{"formula": "α-cristobalite SiO2(101) with 4.9 single silanols per nm²", "case": "band of the bend of OH bonded to Hf (mixed with the bend of OH bonded to Hf and Si; one mode per cell) at the reacting site after the step Hf-O-H* + Zr(NMe2)4 → Hf-O-Zr(NMe2)3* + HNMe2 (earlier: HfCl4 binds at O-H and loses Cl as HCl, then H2O replaces the grafted group's Cl with OH, releasing HCl (three times)), 1.6 nm² cell", "xc": "r2SCAN+rVV10", "remark": "not checked against measurements; the product may have lower forms; less sure, as it couples to atoms that were held", "infrared intensity I⊥ (per cell, field perpendicular to the surface plane) [km/mol]": 3.2}
{"formula": "β-Si3N4(0001) with 6.0 NH2 and 6.0 NH per nm²", "case": "band of the scissor of NH2 bonded to Si (2 modes per cell) at the reacting site after the step N-H* + RuCp2 → N-Ru(C5H5)* + CpH, 1.5 nm² cell", "xc": "rev-vdW-DF2", "remark": "not checked against measurements; the product may have lower forms", "infrared intensity I⊥ (per cell, field perpendicular to the surface plane) [km/mol]": 9.4}
{"formula": "Si(001)-(2×1):H surface (termination intact outside the sites involved)", "case": "band of the rock of CH3 bonded to Si (mixed with the wag of SiH2 bonded to C and Ge; Si-C stretch of CH3 bonded to Si; the lower in wavenumber of 2 such; one mode per cell) at the reacting site after the step SiH3CH3(g) → SiH2CH3* + H* (at the two atoms of one dimer (bare Ge and bare Ge)), A_cell = 2.4 nm²", "xc": "rev-vdW-DF2", "remark": "not checked against measurements; the product may have lower forms", "infrared intensity I⊥ (per cell, field perpendicular to the surface plane) [km/mol]": 5.9}